Calculated properties

Sn₂IrLa (space group Cmcm, orthorhombic), lattice fixed to that of LaIrGa₂ | TM | calculated band gap: 0.00 eV